First-principles data

We ran r2SCAN+rVV10 on CaMg<sub>2</sub>Zn<sub>12</sub>GeF<sub>32</sub> in C2 and found that its D<sub>calc</sub> is 4.64 g/cc, its decomposition energy ΔE<sub>d</sub> (compound minus competing phases) is 38 meV/atom and its atomization energy per atom is 4.02 eV per atom.